Within DFT-LDA, Sb(Ni) in nickel selenide in R-3m, #166 (1 out of 14) (remark: doubtful: it includes the strain energy of another functional's geometry) is found to have a substitutional energy of 1.04 eV.
Within r²SCAN+D3(BJ), I(Se) (site 1 of 3) in Pt5S5Se3Te2 in P3m1, #156 (1 out of 9) is found to have a substitutional energy of 0.64 eV.
Within HSE06 hybrid DFT, Ge(P) (site 3 of 3) in In7P6As in Imm2, #44 (1 out of 12) is found to have a substitutional energy of 1.84 eV.
Within AM05, Mn(Co) in CoPtNi2Al4 in P4mm, #99 (1 out of 4) (remark: doubtful: it includes the strain energy of another functional's geometry) is found to have a substitutional energy of 0.64 eV.
Within SevenNet-0+D3(BJ) (machine-learned potential), Si(Bi) (site 2 of 3) in Bi3InSe6 in Cm, #8 (1 out of 9) is found to have a substitutional energy of 0.68 eV.
Au(Cu) (next to 3 Ca and 6 Mg) in CaMgCu in P31m, #157 (1 out of 18) was studied in DFT (PBEsol), where its substitutional energy equals -1.53 eV.
O(F) in SnFBr in P21/m, #11 (1 out of 12) was studied in rVV10 (remark: doubtful: it relaxed to a cell whose proportions differ from the given one's by over 8%), where its substitutional energy equals 1.91 eV.
Within DFT-LDA, Ge(As) (site 1 of 2) in TaNbAsP in Cc, #9 (1 out of 8) (remark: doubtful: it includes the strain energy of another functional's geometry) is found to have a substitutional energy of 0.92 eV.